Simulation summary

Task: estimate the r2SCAN+rVV10 result for a surface Mo atom (bonded to 10 Mo, and to Cl and Mo of the adsorbate; 0.1 Å above the adsorbate-free surface's top heavy atom; one of 2 alike) beside the adsorbed product of the step MoOCl4 → MoOCl3* + Cl* on bare Mo(110) slab (surface concentration Γ = 0.89 nm⁻²) (remark: the product may have lower forms).
Answer: min. Mo-Mo bond distance 2.62 Å, largest bond length d(Mo–Mo) 3.27 Å, d(Mo–Cl_ads) 2.58 Å and Mo–Mo(adsorbate) bond length 2.67 Å